Compound & Space group & Case & Theory & Result \\
\hline
Cs$_{2}$K$_{2}$Mg$_{4}$SbAs$_{3}$ & I4mm, tetragonal & -1.5% biaxial strain in the (001) plane & PET-OMAD-S (machine-learned potential) & energy relative to the unstrained structure 1.871 meV atom⁻¹; mean biaxial stress (tension positive) -0.672 GPa \\
Hf$_{2}$N$_{2}$S & P-3m1, trigonal & +0.75% uniaxial strain along [0001] & GGA-PBEsol & energy relative to the unstrained structure 0.499 meV atom⁻¹; stress along the uniaxial loading direction (positive for tension) 1.733 GPa \\
Ba$_{4}$BiAsO$_{8}$ & Cmmm, orthorhombic & -0.75% uniaxial strain along [100] & MACE-MPA-0 (machine-learned potential) & energy relative to the unstrained structure 0.306 meV atom⁻¹; stress along the uniaxial loading direction (positive for tension) -0.763 GPa \\
CsKBrI & R3m, rhombohedral & +2% uniaxial strain along [0001] & SCAN+rVV10 & energy relative to the unstrained structure 0.573 meV atom⁻¹; stress along the uniaxial loading direction (positive for tension) 0.217 GPa \\